α-aluminum oxide, P-for-Al substitution, electrically neutral
functional: DFT-r2SCAN
off-center displacement of P: 0.27 Å

alpha-quartz SiO2 (P3221), Mg on Si's site next to a vacancy of O, charge -2, atom: Mg with 3 O at 1.90 Å, part of the defect
functional: r2SCAN ΔSCF
remark: such values missed their lab check, which had only other elements; the frozen core may make Mg's shifts 10 to 20% too large
Mg 2p XPS chemical shift vs. Mg on the Si site (q = -2): 0.25 eV
Mg 2p BE shift due to initial-state effects, relative to the Mg-on-Si defect at q = -2: 0.55 eV
final-state screening term in ΔEB(Mg 2p) relative to Mg_Si(q = -2): -0.30 eV

reconstructed hydroxylated (0001) surface of hexagonal La2O3 with 5.0 of its OH groups per nm² replaced by fluorine, reaction OH(surface) + 1/2 F2(g) → F(surface) + 1/2 O2(g) + 1/2 H2(g), lateral cell area of 1.20 nm²
functional: r2SCAN+rVV10
remark: not checked against measurements
mean ΔE_rxn from zero up to this coverage: -1.19 eV

4H-SiC (P63mc) with Ga on 2.78% of the Si sites (1.3×10²¹ cm⁻³), periodic array of neutral dopants, site beside 4 C (hexagonal), at the undoped r2SCAN lattice, site symmetry 3m, no spin-orbit coupling
functional: DFT-r2SCAN
remark: the same calculation in HSE06 missed its lab check; another form is close in energy, and other methods may prefer it
computed Δ(EC − EV) of the pristine host with the same density p of jellium-compensated holes: 0.033 eV
optical effective mass of the undoped host with the same number of holes in a jellium background: 1.07 m0
unscreened free-carrier plasma energy of the dopant-free host under p-type jellium doping to the same carrier concentration: 1.31 eV